DFT results

At the LAK on r2SCAN geometries level, an O atom (neighbours Ga at 1.86 Å (which has 3 O), Zn at 2.04 Å (5 O), Zn at 2.05 Å (4 O), Zn at 2.06 Å (5 O); 2.8 Å from the defect) at an O vacancy (charge +1; the missing O was bonded to 2 In and 1 Ga; nearest metals Ga at 1.8 Å, In at 2.4 Å, In at 3.0 Å, Zn at 3.1 Å and In at 3.4 Å) in amorphous InGaZnO4 of low density (5.53 g/cm³) (remark: not checked against measurements; a learned potential made the glass; it may ionize in a larger cell; this form is never the stable one in HSE06) shows an isotropic ¹⁷O hyperfine coupling of -84.0 MHz, a principal ¹⁷O hyperfine value (smallest in size) of -71.0 MHz, a principal ¹⁷O hyperfine value (middle in size) of -71.0 MHz and a principal ¹⁷O hyperfine value (largest in size) of -109 MHz. According to transition-state theory on ωB97M-V//r2SCAN+rVV10, the reaction O-H* + Si2H6 → O-SiH2(SiH3)* + H2 on a-SiO2 with an OH site density of 4.1 sites/nm² (1.45 nm² periodic slab, gas held at 10 Pa) (remark: r2SCAN+rVV10 missed its lab check on sticking probabilities; one patch of a glass that a learned potential made; the slab has a lower form) has a log10 of the net rate per site in s⁻¹, ignoring competing reactions (150 °C) of -14.6, a log10 of the net rate per site in s⁻¹, ignoring competing reactions (250 °C) of -11.9, a log10 of the net rate per site in s⁻¹, ignoring competing reactions (350 °C) of -10.0 and a log10 of the net rate per site in s⁻¹, ignoring competing reactions (450 °C) of -8.7.